[PBEsol] Fe7Ni2 intermetallic (P-3m1): average current spin polarisation with electron–phonon scattering alone = 95 %, maximum spin polarization of the phonon-limited current over all directions = 96 %, magnitude of the mean spin polarization P of the phonon-limited conductivity = 95 %, ρph(300 K) along the most conductive axis = 4.79 μΩ·cm
[PBEsol] ZrZn2 intermetallic (P63/mmc): average current spin polarisation with electron–phonon scattering alone = -28 %, maximum spin polarization of the phonon-limited current over all directions = 39 %, magnitude of the mean spin polarization P of the phonon-limited conductivity = 28 %, ρph(300 K) along the most conductive axis = 64.18 μΩ·cm
[PBEsol] Fe7Co2 (P-3m1): average current spin polarisation with electron–phonon scattering alone = 61 %, maximum spin polarization of the phonon-limited current over all directions = 67 %, magnitude of the mean spin polarization P of the phonon-limited conductivity = 61 %, ρph(300 K) along the most conductive axis = 4.28 μΩ·cm
[PBEsol] GdRh4B4 (P42/nmc): average current spin polarisation with electron–phonon scattering alone = 1 %, maximum spin polarization of the phonon-limited current over all directions = 5 %, magnitude of the mean spin polarization P of the phonon-limited conductivity = 1 %, ρph(300 K) along the most conductive axis = 62.55 μΩ·cm
[PBEsol] Co5Ru intermetallic (Amm2): average current spin polarisation with electron–phonon scattering alone = 7 %, maximum spin polarization of the phonon-limited current over all directions = 38 %, magnitude of the mean spin polarization P of the phonon-limited conductivity = 7 %, ρph(300 K) along the most conductive axis = 16.65 μΩ·cm
[PBEsol] Co7Pt3 (C2/m): average current spin polarisation with electron–phonon scattering alone = 86 %, maximum spin polarization of the phonon-limited current over all directions = 89 %, magnitude of the mean spin polarization P of the phonon-limited conductivity = 86 %, ρph(300 K) along the most conductive axis = 4.78 μΩ·cm
[PBEsol] Co4Zn (I4/m): average current spin polarisation with electron–phonon scattering alone = 94 %, maximum spin polarization of the phonon-limited current over all directions = 95 %, magnitude of the mean spin polarization P of the phonon-limited conductivity = 94 %, ρph(300 K) along the most conductive axis = 4.66 μΩ·cm
[PBEsol] Fe5Si (iron silicide) (P-3m1): average current spin polarisation with electron–phonon scattering alone = 53 %, maximum spin polarization of the phonon-limited current over all directions = 68 %, magnitude of the mean spin polarization P of the phonon-limited conductivity = 53 %, ρph(300 K) along the most conductive axis = 17.69 μΩ·cm
[PBEsol] TcFe5 intermetallic (P4/mmm): average current spin polarisation with electron–phonon scattering alone = 3 %, maximum spin polarization of the phonon-limited current over all directions = 18 %, magnitude of the mean spin polarization P of the phonon-limited conductivity = 3 %, ρph(300 K) along the most conductive axis = 14.22 μΩ·cm
[PBEsol] Fe8Zn (I4/mmm): average current spin polarisation with electron–phonon scattering alone = 82 %, maximum spin polarization of the phonon-limited current over all directions = 84 %, magnitude of the mean spin polarization P of the phonon-limited conductivity = 82 %, ρph(300 K) along the most conductive axis = 17.65 μΩ·cm
[PBEsol] FePd2Pt5 intermetallic (I4/mmm): average current spin polarisation with electron–phonon scattering alone = 28 %, maximum spin polarization of the phonon-limited current over all directions = 38 %, magnitude of the mean spin polarization P of the phonon-limited conductivity = 28 %, ρph(300 K) along the most conductive axis = 10.08 μΩ·cm